Computed values

| crystal | space group | case | method | remark | result |
|---|---|---|---|---|---|
| hydroxylated α-Al2O3(0001) with a bridging OH density of 15.3 nm⁻² | - | band of the symmetric C-H stretch of CH3 bonded to O (3 modes per cell) at the reacting site after the step O-H* + Hf(OMe)4 → O-Hf(OMe)3* + MeOH, 1.4 nm² cell | r²SCAN+rVV10 | not checked against measurements; the product may have lower forms | per-cell infrared absorption intensity for light polarized normal to the surface 72 km/mol |
| HfI4 adsorbed on Ir(111), with a quarter layer of O in fcc hollows (2×2) | - | coverage 0.98 per nm², intact | rev-vdW-DF2 | partly dissociated, with a bond stretched by over 18%; at best metastable, as a reacted form is lower in r2SCAN+rVV10; a bond of the surface opens | closest bonding distance of adsorbate Hf to surface O 1.87 Å |
| amorphous ZrO2 film on amorphous Al2O3 | - | O atom (bonded to 3 Al at 1.75 to 2.04 Å; 3.5 Å from the defect's centre; 3.3 Å into the amorphous Al2O3 from the interface) at interstitial H (charge -1; 2.0 Å into the amorphous Al2O3 from the interface) in a stack | r²SCAN ΔSCF on HSE06 geometries | atoms' shifts narrowly missed their lab check; one small model of the interface; includes a wider rearrangement of the stack | defect-induced shift in the O 1s binding energy of the same atom -0.26 eV |
| amorphous In-Ga-Zn oxide (In:Ga:Zn = 10:1:1) | - | O atom (bonded to 2 In, 1 Ga and 1 Zn; 3.91 Å from the defect) at interstitial H (charge +1; as a hydroxyl; nearest metals In at 2.5 Å, In at 2.7 Å, Ga at 2.7 Å, In at 2.8 Å and In at 2.9 Å) | r2SCAN | such values missed their lab check; a learned potential made the glass; includes a lasting rearrangement of the glass | C_Q(¹⁷O) 2.10 MHz; EFG asymmetry parameter η 0.68 |
| SiH on the mixed cobalt/silicon-terminated CoSi (100) surface | - | - | rev-vdW-DF2 | this method missed its lab check | ΔE_form (ref. SiH4(g) and H2(g)) -0.48 eV |
| InGaZnO4 (amorphous) | - | O atom (neighbours Zn at 1.92 Å (which has 4 O), Ga at 1.94 Å (4 O), Zn at 1.96 Å (4 O); 2.64 Å from the defect) at an O vacancy holding one H (charge -1; as H on metal; the missing O was bonded to 2 Ga and 1 Zn; nearest metals Ga at 1.9 Å, Zn at 2.1 Å, Ga at 2.7 Å, Ga at 3.1 Å and Zn at 3.4 Å) | HSE06 on r²SCAN geometries | such values missed their lab check; a learned potential made the glass; it may ionize in a larger cell; metals trap two of the electrons, and in HSE06 such forms are almost never as stable as charge +1; the sign means little, as η is near 1 | C_Q(¹⁷O) 3.77 MHz; EFG asymmetry parameter η 0.87 |
| reaction Rh(hfac)(CO)2(g) + 1/2 H2(g) + 2 O2(g) → Rh(s) + CF3CHO(g) + CF2O(g) + 2 CO2(g) + 2 CO(g) + HF(g) | - | hfac: hexafluoroacetylacetonate | CCSD(T) with measured sublimation enthalpies | - | Δ_rH(298 K) -8.27 eV |
| isolated neutral S–Os atom pair | - | lowest electronic state found, classical scattering by the repulsive part of the potential, by centre-of-mass energy | scalar-relativistic Hartree-Fock | not checked against measurements | diffusion cross section at 100 eV 4.05 Å²; diffusion cross section at 300 eV 2.55 Å²; diffusion cross section at 1000 eV 1.36 Å²; diffusion cross section at 3000 eV 0.697 Å² |
| the reaction HCN* → CH* + N* on Al/Co-terminated CoAl(110) | - | - | rev-vdW-DF2 | this method missed its lab check | activation barrier relative to the adsorbed reactant 1.60 eV; transition-state energy relative to the gas-phase reactant -0.68 eV |
| Co(0001) with an adatom | - | reaction Co(tfac)2* → Co(tfac)2(g) (tfac = trifluoroacetylacetonate) at the added Co atom (originally bonded to 3 Co), 1.31 nm² cell | r²SCAN+rVV10 | not checked against measurements; another spin state is close in energy; crowded by its periodic images | ΔE_des of the etch product 3.80 eV |
| Ir(Me-amd)(CO)2 adsorbed on Si-terminated IrSi(011) (axes b < a < c) | - | Me-amd: N,N'-dimethylacetamidinate | detailed balance with unit sticking on rev-vdW-DF2 | this method missed its lab check on binding energies | base-10 logarithm of the desorption rate constant in s⁻¹ at 200 °C -16.1; base-10 logarithm of the desorption rate constant in s⁻¹ at 300 °C -9.6; base-10 logarithm of the desorption rate constant in s⁻¹ at 400 °C -5.1 |
| wurtzite GaN | #186 | Ge dopant on a N site, charge +1, spin 1, about C3v symmetry | r²SCAN on HSE06 geometries | - | N↑ − N↓ summed over all Ga atoms 0.41 electrons; N↑ − N↓ summed over all Ge atoms 0.78 electrons; N↑ − N↓ summed over all N atoms 0.81 electrons |
| wurtzite AlN containing 8.33 at.% lanthanum relative to total cations | - | (0001) film at +3% biaxial strain, one quasi-random Al44La4N48 cell, uniform polarization reversal through the layered hexagonal structure | r2SCAN | not checked against measurements | polarization reversal barrier 270.2 meV per formula unit; energy difference between the reversed and initial states at fixed dopant positions 1.0 meV per formula unit; ferroelectric polarization P_s along c, half of the total reversal 2P_s 113.3 μC/cm² |
| removal of one chlorine atom from an isolated IrCl3Br molecule to leave IrCl2Br | - | - | r²SCAN-D4//ωB97X-D3(BJ) | not checked against measurements; a ground state's spin is unsure | bond dissociation energy (BDE) at 0 K 2.59 eV |
| anatase (TiO2)_8 containing 7 substitutional Sn at Ti positions | - | one quasi-random cell, stress-free, space group P-42m | r²SCAN+rVV10 | not checked against measurements | O character of the VBM 0.97; Sn-projected weight of the conduction band edge 0.51; O-projected weight of the conduction band edge 0.47 |
| RuAl | Pm-3m | in shear on (112) along [-1-11], other stresses relaxed | r2SCAN | not checked against measurements; in r2SCAN an instability sets in before the peak | critical engineering shear strain at the stress peak 24.5 % |
| SiFI3 adsorbed on the Si-terminated NiSi2(111) surface | - | - | RPBE//rev-vdW-DF2 | the same calculation in rev-vdW-DF2 missed its lab check | adsorbate binding energy (negative = attractive) 0.34 eV; formation energy relative to HF(g), SiH4(g), HI(g) and H2(g) -2.47 eV |
| Al substituting for Sc at the Σ3 (112)[1-10] symmetric tilt grain boundary in L12 Al3Sc | - | 0.61 solute atoms per nm² | r2SCAN | - | d_min(Al-Al) 2.84 Å; minimum Al-Sc distance 2.89 Å; Al solute Bader net charge -0.21 e; grain boundary expansion relative to the clean boundary, measured along the boundary normal 0.00 Å |
| wurtzite AlN carrying Mg on the cation sublattice at 2.08% site occupancy and O on the anion sublattice at 2.08% site occupancy | - | stress-free, one quasi-random Al47MgN47O cell, uniform polarization reversal through the layered hexagonal structure | LDA | - | ferroelectric polarization P_s along c, half of the total reversal 2P_s 134.3 μC/cm² |
| tetragonal SrTiO3 | I4/mcm | Mg on Ti's site, charge -1, spin 1/2, about C1 symmetry, nucleus: Mg with 6 O at 2.02 to 2.10 Å, part of the defect, 2.1 Å from the atom with the most spin | PBEsol on HSE06 geometries | this charge is never the stable one; some of the distortion may be the host's own; the isotropic part lacks core polarization | isotropic HFCC of magnesium-25 0.36 MHz; anisotropic ²⁵Mg hyperfine coupling constant b (A∥ = a + 2b) -0.31 MHz |
| C15 MgCu2 | - | - | HSE06 | not checked against measurements | ρ₀λ figure of merit in the constant-mean-free-path approximation 7.73 ×10⁻¹⁶ Ω m² |
| short-circuited SrRuO3/PbTiO3/SrRuO3 (001) capacitor with a tetragonal P4mm film and SrO-terminated electrodes | - | 17 cation planes thick, ending in TiO2, cubic perovskite SrRuO3 strained to fit the film, abrupt single-domain model, with Hf in place of all the outermost cations at its top interface | PBEsol with a finer k-mesh on r²SCAN+rVV10 geometries | not checked against measurements | energy asymmetry between the polar states, E(P_up) − E(P_down) 0.39 J m-2 |
| Al-doped Si3Ge (P-4m2, 1.5×10²¹ cm⁻³, 4.17% of Si sites substituted) | - | ordered alloy, periodic array of neutral dopants, site beside 2 Si and 2 Ge, at the undoped r2SCAN lattice, site symmetry mm2, no spin-orbit coupling | HSE06 on r²SCAN geometries | not checked against measurements; another form is close in energy, and other methods may prefer it | cell volume times rms matrix element of the dopant potential between valence states separated by 0.81 Å⁻¹ and lying 0.34 eV from the band edge 100 eV Å³ |
| gaseous BCl2(NHtBu)⁻ | - | doublet, anion of: (tert-butylamino)dichloroborane | ωB97X-D3(BJ) | the ion is at best metastable | shortest B–Cl bond length (central atom to ligand) 1.868 Å; longest B–Cl distance from the central atom to a ligand 1.951 Å; R_B–N 1.464 Å; angle Cl-B-Cl 109 deg; smallest Cl–B–N valence angle 110 deg; largest Cl–B–N bond angle 117 deg |
| O in place of one Ru atom 3.9 Å below the stepped Ru(10-15) surface | - | O relaxes off the site | BEEF-vdW on rescaled rev-vdW-DF2 geometries | the same calculation in rev-vdW-DF2 missed its lab check on pure metals | substitution energy of O for Ru (O referenced to gas-phase H2O minus H2, Ru to solid Ru) 3.71 eV |
| breaking of the Si–O bond in the SiO2 model compound Si(OH)2F-OSiH3 by HF combined with H3PO4 under aqueous conditions | - | 3 further explicit waters, etchant at 1 mol/L, its parts already together, associative path | PBE0-D3(BJ)/SMD//B3LYP-D4 | this method missed its lab check | ΔG‡(25 °C, largest rise from reactants or any earlier minimum) 45.4 kJ/mol; common logarithm of the transition-state theory (TST) rate per bond per second with 1 molar pre-associated etchant at 25 °C 4.8 |
| gas-phase reaction MoO2F2 + NH3 → MoO2F(NH2) + HF | - | - | transition-state theory on ωB97M-V//PBE0-D3(BJ) | not checked against measurements; the barrier from the reactants' complex may be much higher | log10 of the pseudo-first-order rate coefficient (s⁻¹) at 200 °C under 100 Pa of the co-reactant -2.3; log10 of the pseudo-first-order rate coefficient (s⁻¹) at 300 °C under 100 Pa of the co-reactant -1.5; log10 of the pseudo-first-order rate coefficient (s⁻¹) at 400 °C under 100 Pa of the co-reactant -0.8 |
| aqueous cleavage of the Si-O bond of SiF2-O in the ring SiF2O(SiH2O)4 (a cluster model of SiO2) by HF with H3O⁺ | - | 3 further explicit waters, etchant at 1 mol/L, its parts already together, associative path | r²SCAN-D4/SMD//B3LYP-D4 | this method missed its lab check; in ωB97M-V/SMD it lies below a neighboring minimum, so is no barrier from that side | relative Gibbs energy of TS2 (hydrogen transfer, 25 °C, separated reactants as zero) 37.0 kJ/mol; Gibbs free energy of TS3 (Si-O bond cleavage) relative to the separated reactants at 25 °C 49.5 kJ/mol |
| TiO2:Ga,Sb (rutile, 2 Ga_Ti + 2 Sb_Ti in 8 f.u.) | - | lowest arrangement found, stress-free, space group Cmmm, the ideal rutile cell's axes a ≤ b, single domain at 0 K and fixed strain | r²SCAN+rVV10 with PBEsol's Born charges and ε∞ | this method missed its lab check; undoped rutile TiO2 comes out much too soft | static relative permittivity ε_r (lowest principal value) 20.9; second-largest eigenvalue of the total (electronic + ionic) dielectric tensor 29.3; largest principal component of the total (electronic + ionic) static dielectric tensor 82.8 |
| gas-phase reaction P(NEt2)3 → P(NHEt)(NEt2)2 + C2H4 | - | - | ωB97M-V//PBE0-D3(BJ) | not checked against measurements | ΔH‡ (298 K), one step 285.0 kJ/mol; one-step Gibbs energy of the transition state relative to the reactants at 298 K and 1 bar 286 kJ/mol; one-step Gibbs energy of the transition state relative to the reactants at 500 K and 1 bar 286 kJ/mol; one-step Gibbs energy of the transition state relative to the reactants at 700 K and 1 bar 286 kJ/mol |
| Fe-doped polar orthorhombic HfO2 (Pca2₁) with Fe on 12.5% of cation sites and charge-compensating vacancies on 3.12% of O sites | - | stress-free, one quasi-random Hf28Fe4O62 cell | r2SCAN | not checked against measurements | a-axis length 5.244 Å; b 5.016 Å; lattice parameter c 5.060 Å |
| monoclinic HfO2 | P21/c | interstitial Ir, charge -1 | r2SCAN | such values missed their lab check, which had only other elements; the frozen core may make Hf's shifts 10 to 20% too large | Hf 4f initial-state CLS (binding-energy scale, perfect-crystal reference) of one atom at a distance of 4.6 Å from the defect centre -0.35 eV; Hf 4f initial-state CLS (binding-energy scale, perfect-crystal reference) of one atom at a distance of 4.8 Å from the defect centre -0.39 eV |